compound, symmetry, functional, computed E_gap [eV]
NpKTe2, #166, DFT-HSE06, 1.2
CuAgBaSe2, #67, DFT-HSE06, 1.9
MnMgBaTe3, #63, DFT-HSE06, 2.0
NbAgTl2S4, #70, DFT-HSE06, 2.6
ZnCuF5, #14, DFT-HSE06, 3.4
C12H13BrO2, C2, DFT-HSE06, 5.0
Cr2YCaO8, #22, DFT-HSE06, 1.5
LiPaBr6, C2, DFT-HSE06, 3.3